{"compound": "V2Cr3", "space_group": "No. 139", "system": "(110) plane strained biaxially by +1%", "method": "MACE-MPA-0 (machine-learned potential)", "total energy per atom referenced to zero strain [meV/atom]": 2.665, "mean in-plane stress (negative in compression) [GPa]": 3.409}
{"compound": "SrPtTeO6", "space_group": "No. 149", "system": "(0001) plane strained biaxially by -3%", "method": "LDA", "total energy per atom referenced to zero strain [meV/atom]": 22.30, "mean in-plane stress (negative in compression) [GPa]": -8.712}